Computed values

| Compound | Symmetry | Case | Method | Remark | Result |
|---|---|---|---|---|---|
| Cr3Si-type Nb3Pt | - | at 2 GPa | GGA-PBEsol | - | density of states within about 0.2 eV of the Fermi energy 1.196 states/eV per atom |
| RuCoPtSi6 | Imm2 | -0.5% biaxial strain in the (100) plane | WC | - | density of states within about 0.2 eV of the Fermi energy 0.360 states/eV per atom |
| Ir2RhNiAl4 | P4mm | +0.75% biaxial strain in the (001) plane | GGA-PBE | - | density of states within about 0.2 eV of the Fermi energy 0.393 states/eV per atom; energy relative to the unstrained structure 0.658 meV per atom; half-trace of the in-plane stress tensor (compression negative) 1.166 GPa |
| Ta3V | P2/m | - | GGA-PBEsol | - | density of states within about 0.2 eV of the Fermi energy 1.456 states/eV per atom |
| NbSn2Te6 | C2/m | on the lattice of NbPt2Te6 | SCAN | - | density of states within about 0.2 eV of the Fermi energy 0.520 states/eV per atom |
| Ag2CoAl | P3m1 | at 2.5 GPa | SCAN | - | density of states within about 0.2 eV of the Fermi energy 0.386 states/eV per atom; average band velocity magnitude at E_F 5.863 10⁵ m/s; spin polarization near the Fermi level -14.76 %; maximum spin magnetic moment on a single atom 1.487 μB |
| Si7C | P-43m | -4.5% biaxial strain in the (001) plane | MS2 | - | density of states within about 0.2 eV of the Fermi energy 0.066 states/eV per atom; energy relative to the unstrained structure 54.40 meV per atom; half-trace of the in-plane stress tensor (compression negative) -11.53 GPa |
| InB3N2As2 | R3m | on the lattice of GaB3N2As2 | GGA-PBEsol | doubtful | density of states within about 0.2 eV of the Fermi energy 0.119 states/eV per atom |
| NbSi4C5 | P3m1 | - | GFN1-xTB (tight binding) | - | density of states within about 0.2 eV of the Fermi energy 0.435 states/eV per atom |
| BiSc2InN4 | P4/mmm | +1% biaxial strain in the (001) plane | LDA | - | density of states within about 0.2 eV of the Fermi energy 0.120 states/eV per atom |
| Fe6PtCo | P4/mmm | +3% biaxial strain in the (110) plane | LDA | - | density of states within about 0.2 eV of the Fermi energy 0.875 states/eV per atom; spin polarization near the Fermi level -32.21 %; maximum spin magnetic moment on a single atom 2.613 μB |
| Sb | Im-3m | - | GGA-PBEsol | - | density of states within about 0.2 eV of the Fermi energy 0.603 states/eV per atom; average band velocity magnitude at E_F 14.57 10⁵ m/s |
| HfZr2N3 | P-3m1 | - | WC | - | density of states within about 0.2 eV of the Fermi energy 0.302 states/eV per atom |
| GeSi3C4 | Pmm2 | at 2 GPa | r2SCAN+rVV10 | - | density of states within about 0.2 eV of the Fermi energy 0.173 states/eV per atom |
| Fe2PdNi | P3m1 | - | r²SCAN | - | density of states within about 0.2 eV of the Fermi energy 0.840 states/eV per atom; average band velocity magnitude at E_F 3.364 10⁵ m/s; spin polarization near the Fermi level -67.15 %; maximum spin magnetic moment on a single atom 2.956 μB |
| Pt3CoB4 | Pm | - | PW91 | - | density of states within about 0.2 eV of the Fermi energy 0.242 states/eV per atom |